Computed values

Crystal  Symmetry  Functional  Result
tetragonal Nb2VCN2  No. 139  PET-MAD-S 1.6 (machine-learned potential)  bulk modulus 253 GPa
Zn8Se5Te3  P3m1  AK13  calculated smallest direct gap 1.690 eV